DFT results

| Compound | Symmetry | Functional | Remark | Highest phonon wavenumber at q = 0 (without LO–TO splitting) [cm⁻¹] |
|---|---|---|---|---|
| Ga8Te3Se5 | Cm | PET-OMAD-S+D3(BJ) (machine-learned potential) | without LO-TO splitting | 298 |
| zirconium niobium carbide (ZrNb3C3) | R3m, rhombohedral | DFT (PBEsol) | without LO-TO splitting | 666 |
| Nb3VGa2C2 | P3m1 | MACE-MPA-0 (machine-learned potential) | without LO-TO splitting | 543 |
| iron cobalt germanide (Fe2Co2Ge) | R-3m, rhombohedral | DFT (PBEsol) | without LO-TO splitting | 283 |